Calculated properties

Mo (Im-3m, cubic), interstitial H paired with Mn substituting for Mo, 108-site supercell, pair separation 1.75 Å, 2 common host neighbors, H coordinated by 3 Mo by r²SCAN -> shortest hydrogen-molybdenum distance 1.87 Å